First-principles data

non-crystalline In–Ga–Zn oxide with [In]:[Ga]:[Zn] = 5:1:6, O atom (of those within 4 Å) whose 1s level changes most at an O vacancy holding one H (charge -1; with two electrons trapped on metals) by r2SCAN ΔSCF (remark: not checked against measurements; a learned potential made the glass; without the cell's charged background, about 0.2 eV higher per unit of positive charge; most sites may ionize in a larger cell; some sites aren't minima in HSE06; some sites include a lasting rearrangement of the glass; most sites are probably less stable than at charge +1) => mean O 1s binding energy of 12 sites minus that of all O atoms in the defect-free film -0.29 eV, minimum ΔEB(O 1s) over 12 sites, referenced to the mean for O in the defect-free film -1.34 eV, Eb(O 1s, highest of 12 sites) − Eb(O 1s, defect-free film mean) 0.55 eV
the gas-phase dissociative electron attachment e⁻ + GaFBr2 → GaFBr⁻ + Br by B2GP-PLYP-D3(BJ)//ωB97X-D3(BJ) (remark: not checked against measurements) => thermodynamic threshold energy at 0 K 0.53 eV
decomposition of Zn(C₂H₅)* to Zn* + C₂H₅* over Mo(110) by rev-vdW-DF2 (remark: this method missed its lab check) => intrinsic activation energy of the surface step, from the adsorbed reactant 0.20 eV
wurtzite BeO [P6₃mc], silicon replacing beryllium, chemical potentials referenced to the elemental phases by rev-vdW-DF2 with HSE06 band edges (remark: an unsure finite-size correction; not checked against measurements) => E_form (EF at midgap) 4.64 eV, stable charge state q at midgap EF 2 e
α-quartz SiO₂ [P3₂21], hafnium replacing silicon adjacent to an oxygen interstitial, charge 0, C1 symmetry, atom: the defect's O, with 1 O and 1 Hf as neighbours by RPBE at r2SCAN's lattice => highest single-atom vibrational wavenumber with all other atoms frozen 592 1/cm
pristine W(110), reaction Hf(OiPr)4 → Hf(OiPr)3* + OiPr* (Hf(OiPr)4 = tetraisopropoxohafnium) at a full inhibitor layer of acetic acid (bound by AcOH → C2H3O2* + ½ H2; 7.4 per nm²), less one molecule per cell,, supercell area of 1.48 nm² by rev-vdW-DF2//r2SCAN+rVV10 (remark: not checked against measurements; the inhibitors move aside, over an unknown barrier) => adsorbed-product state energy with respect to the isolated reactants 1.79 eV
gas-phase oxidative addition Ir(EtCp) + CH3OH → IrH(CH3O)(EtCp) by PW6B95-D3(BJ)//ωB97X-D3(BJ) (remark: the same calculation in ωB97M-V missed its lab check on activation energies; strong spin-orbit coupling is left out) => ΔH‡ (298 K, singlet path, vs. separated reactants) -70.8 kJ/mol
diffusion of S along the Σ11 (113)[11̄0] symmetric tilt GB in fcc Cu by r2SCAN (remark: this method missed its lab check) => S_Cu–V_Cu pair migration barrier along [11̄0] 0.80 eV, S_Cu–V_Cu pair migration barrier along [332̄] 1.01 eV, sulfur interstitial or interstitialcy migration barrier in the [11̄0] direction 1.12 eV, sulfur interstitial or interstitialcy migration barrier in the [332̄] direction 1.48 eV
wurtzite-structure GaN with 50% of its cation sites occupied by Er, no applied stress, one quasirandom Ga₂₄Er₂₄N₄₈ supercell, lowest-energy route found for polarity inversion of 48 f.u., path unconstrained by PBEsol (remark: not checked against measurements; the saddle is unconfirmed) => polarisation switching barrier 45.8 meV per formula unit
non-crystalline In–Ga–Zn oxide with [In]:[Ga]:[Zn] = 3:1:2, O atom (neighbours Ga at 1.85 Å (which has 4 O), Zn at 1.90 Å (4 O), Zn at 2.00 Å (4 O); 2.37 Å from the defect) at interstitial H (charge 0; as H on metal; nearest metals Zn at 1.9 Å, In at 2.0 Å, Ga at 2.6 Å, In at 2.9 Å and Zn at 3.0 Å) by HSE06 on r2SCAN geometries (remark: a learned potential made the glass; the structure isn't a minimum in HSE06; this form is never the stable one in HSE06) => local s spin magnetization inside the PAW sphere 0.003 electrons, α minus β p-electron population in the atom's PAW sphere 0.091 electrons
an extra Ru atom in amorphous MgSiO3, charge +2, Fermi level at mid-gap, mean over cells' lowest sites by DD-PBE0 on r2SCAN geometries (remark: not checked against measurements; a learned potential made the glass; the glass settled further in some cells) => insertion energy relative to an isolated Ru atom -2.47 eV
outward diffusion of H at the Ru(0001) surface, the most weakly bound atom of an adsorbed layer of 15.7 H atoms/nm² (9 per cell), with the others left on the surface, from its most stable site up to 2.15 Å deep to that on the surface by RPBE on rescaled rev-vdW-DF2 geometries (remark: not checked against measurements) => overall energy barrier without zero-point correction 0.06 eV